Sc(CH3NCH2)* dissociation to Sc* + CH3NCH2* over Al/Sc-terminated Al3Sc(111) by rev-vdW-DF2 (remark: the saddle is mainly another motion than the bond's breaking) -> Sc-N separation at the saddle point for the dissociating bond 2.21 angstrom, TS imaginary mode frequency with a frozen slab (absolute value) 34 cm^-1, net Bader charge on the adsorbate in the activated complex -0.47 e, ZPE correction to the forward barrier -0.03 eV